Calculated properties

Al2AsSb (P-4m2)
functional: PET-MAD-S 1.6 (machine-learned potential)
ΔE_f: -0.40 eV atom⁻¹

TiGeSi (C2/c)
functional: HSE
electronic DOS in a window of about ±0.2 eV centered on the Fermi energy: 0.286 states/eV per atom